With r2SCAN+rVV10, we obtain for K2Cu2ZrTe4 [Fmm2] a calculated least direct gap of 0.91 eV.